Co3RuSi8 [R-3m], under an applied pressure of 2.5 GPa by PBE -> mean density of states in a window of roughly ±0.4 eV centred on EF 0.356 states/eV per atom
Zn3CaO4 [I-42m] by PBE+D4 (remark: doubtful: it includes the strain energy of another functional's geometry) -> enthalpy of formation -1.81 eV/atom